Calculated properties

Calculations on Tl2SnF2Br3Cl in Cm with DFT-LDA (remark: doubtful: it includes the strain energy of another functional's geometry) yield a mixing energy relative to Tl2SnF2Cl4 and Tl2SnF2Br4 in the C2/m structure of 0.357 meV atom⁻¹.